Calculated properties

At the one-shot HSE06 on r2SCAN+rVV10 orbitals and geometries level, a freestanding (001)-oriented HfO2 thin film 6 cation layers thick, cut from the ferroelectric orthorhombic Pca2_1 phase (polar axis [001], 1×2 slab with 2 OH⁻ added to the positively poled face and 2 H⁺ to the negatively poled face, 1 Hf replaced by Ba and 1 O removed per 52 Å² cell, Ba in the outermost cation layer of the positively poled face) (remark: the same calculation in r2SCAN+rVV10 missed its lab check; the doped film is only metastable with the dopants in the middle; includes a lasting rearrangement of the host with the dopants in the middle) shows a segregation energy from the film's middle (negative if favorable) of -2.345 eV per Ba.